{"formula": "reaction hfac* → CF3CCHC(CF3)O* + O* on Al/Cu-terminated θ-CuAl2(101)", "case": "hfac: hexafluoroacetylacetonate", "xc": "harmonic transition-state theory on RPBE//rev-vdW-DF2", "remark": "the surface itself rearranges; further bonds break past the saddle", "decadic logarithm of the forward rate coefficient in s⁻¹ at 200 °C": 7.5, "decadic logarithm of the forward rate coefficient in s⁻¹ at 300 °C": 8.5, "decadic logarithm of the forward rate coefficient in s⁻¹ at 400 °C": 9.2}
{"formula": "amorphous Ga-Zn oxide (Ga:Zn = 1:5)", "case": "O atom (bonded to 1 Ga and 3 Zn at 1.88 to 2.02 Å), defect-free, quenched sample 7", "xc": "LAK on r2SCAN geometries", "remark": "such values missed their lab check; a learned potential made the glass", "¹⁷O C_Q [MHz]": -3.20}
{"formula": "Mg-Hf co-doped wurtzite AlN with 8.33% Mg and 8.33% Hf on the cation sites", "case": "(0001) film at -1% biaxial strain, one quasi-random Al40Mg4Hf4N48 cell, lowest unconstrained path found for polarization reversal in 48 formula units", "xc": "DFT (LDA)", "remark": "not checked against measurements", "energy barrier to polarisation reversal, ΔE_b [meV per formula unit]": 90.2}
{"formula": "α-Al₂O₃", "case": "niobium substituting for aluminum (NbAl), charge -1, 3 unpaired electrons", "xc": "PBEsol (partly with r2SCAN force constants) + T-matrix", "remark": "not checked against measurements; the defect's scattering is probably a little low; a charged defect's resonance can depend on the cell's size; leaves out scattering by the defect's spin or reorientation", "frequency of the lowest phonon-scattering resonance, sharp or broad, determined from scattering phase shifts [THz]": 4.6}
{"formula": "a-InZnO (In:Zn = 5:1)", "case": "In atom (neighbours O at 2.15, 2.16, 2.18, 2.23 and 2.45 Å; H at 1.82 Å; nearest metal Zn at 3.06 Å; 1.82 Å from the defect) at an O vacancy holding one H (charge -1; as H on metal; the missing O was bonded to 3 In; nearest metals In at 1.7 Å, In at 1.9 Å, In at 2.3 Å, Zn at 3.0 Å and In at 3.8 Å)", "xc": "DFT-r2SCAN", "remark": "not checked against measurements; a learned potential made the glass; it may ionize in a larger cell; metals trap two of the electrons, and in HSE06 such forms are almost never as stable as charge +1; without the cell's charged background, about 0.2 eV higher per unit of positive charge; with the core hole its sign may differ", "initial-state contribution to the In 1s binding energy shift from the average over In atoms in the defect-free film [eV]": -0.14, "initial-state chemical shift of the In 1s XPS binding energy from the same atom's defect-free value [eV]": -0.14}
{"formula": "aqueous conversion of [Sr(NO3)(OH)(H2O)6] (distorted dodecahedral, singlet, ligand bound by 1 O) to [Sr(NO3)(OH)(H2O)4] (capped octahedral, singlet, ligand bound by 2 O)", "case": "balanced by liquid water; ligand, in any protonation state: nitrate", "xc": "ωB97M-V/SMD//B3LYP-D4 with no outer waters", "remark": "not checked against measurements", "standard free energy change ΔG° at 25 °C [kJ/mol]": -13.6}
{"formula": "silicon (100) surface in the 2×1 reconstruction with one fluorine atom bonded to each dimer atom", "case": "intact adsorbed AlMe2Cl, coverage 0.85 per nm²", "xc": "r2SCAN on r2SCAN+rVV10 geometries", "remark": "at best metastable, as a reacted form is lower", "adsorption-induced vacuum level shift ΔE_vac (relative to the surface without adsorbate) [eV]": -0.31}
{"formula": "β-Ga₂O₃(010), bare and reconstructed", "case": "recoil ejection of Ga from the surface, kick 25° from the outward normal at a random open azimuth to the Ga atom, which has 4 Ga-O bonds to the surface and lies 0.29 Å below the highest atom, 1.37 nm² cell at 0 K, one trajectory after a recoil of 15.52 eV", "xc": "r2SCAN molecular dynamics", "restoring force on Ga at 9.76 fs [eV/Å]": 4.78, "restoring force on Ga at 19.12 fs [eV/Å]": 4.49, "restoring force on Ga at 29.64 fs [eV/Å]": 2.92, "restoring force on Ga at 41.08 fs [eV/Å]": 1.37, "restoring force on Ga at 55.33 fs [eV/Å]": 1.64, "restoring force on Ga at 68.4 fs [eV/Å]": 1.51}